Simulation summary

[HSE06] interstitial H near the interface of SiO2 on 4H-SiC(1-100), 0.1 Å into the 4H-SiC from interface 1, bonded to 1 O at charge +1, bonded to 1 O at charge -1 (remark: one site in one model; this method missed its lab check): isotropic HFCC (29Si) of the atom with the largest spin population, charge state 0 = -1158.0 MHz
[HSE06] O vacancy near the interface, SiO2 on Si3N4, 4.1 Å from interface 2 in a-SiO2, coordinated by 2 Si (remark: one site in one model; this method missed its lab check): isotropic HFCC (29Si) of the atom with the largest spin population, charge state -1 = -1199.2 MHz